Calculated properties

At the DD-r²SCAN + one-dimensional multiphonon theory with HSE06 coupling level, a vacancy–aluminum defect pair (V_C–Al_Si) in 4H-carborundum (at the hexagonal Si site and the quasi-cubic C site, total magnetic moment 0 μB (charge -1) and 1 μB (charge -2), metastable state of charge -1) (remark: the spin is unsure; a lower electronic state was found; depends on where the coupling is taken; such values missed their lab check badly, and real capture can be far faster) shows a direct multiphonon capture cross-section at 300 K (electron capture at charge -1) of 6.2e-20 cm².
At the r2SCAN level, Zn migration by the vacancy mechanism in Ti2N in P42/mnm (on Ti's site, paired with a vacancy of Ti) shows a magnetic moment of Zn (in the lowest state) of 0 μB, a relaxation volume (in the lowest state) of -2.5 Å³ and a shortest Zn-N distance (in the lowest state) of 2.13 Å.
According to r²SCAN molecular dynamics, the recoil ejection of Si(CH3) from the surface of a-SiO2 with an areal Si-CH3 density of 4.1 per nm² (outward momentum normal to the surface imparted to the entire Si(CH3) moiety, attached via 3 Si–O bonds with its Si lying 2.25 Å beneath the topmost atom, 1.45 nm² simulation cell, 0 K) (remark: not checked against measurements; a weaker kick already tears the group apart; a learned potential made the glass; the threshold for a recoil of one of its atoms alone could be quite different) has a threshold recoil energy (at which the Si leaves as SiO) of 29.8 eV.
At the r²SCAN+rVV10 level, isolated Sr atom on substrate-free 1T-HfSe2 single layer with a cross-layer Se vacancy pair on nearest-neighbour top and bottom sites (adatom at its adsorption site, supercell with 46 sheet atoms) shows a highest filled level relative to the vacuum (on the atom's side) of -3.97 eV and a lowest empty level relative to the vacuum (on the atom's side) of -3.85 eV.